First-principles data

## a-InGaZnO₄ cooled at a rate of 270 × 10¹² K/s, Zn atom (bonded to 4 O; 2.89 Å from the defect) at interstitial H (charge -1; as a hydroxyl; nearest metals Ga at 2.2 Å, In at 2.6 Å, In at 2.6 Å, Zn at 2.9 Å and In at 3.4 Å)
r2SCAN results
remark: such values missed their lab check; a learned potential made the glass; it may ionize in a larger cell; metals trap two of the electrons, and in HSE06 such forms are almost never as stable as charge +1
⁶⁷Zn C_Q: -12.6 MHz
asymmetry parameter of the nuclear quadrupole interaction: 0.65